{"formula": "MnCr2S4", "sg": "P-1", "xc": "DFT-PBEsol", "cell length a [Å]": 3.349, "length of lattice vector b [Å]": 5.871, "unit-cell edge length c [Å]": 6.456, "density [g/cm³]": 4.345, "mean nearest-neighbour (NN) spacing [Å]": 2.350}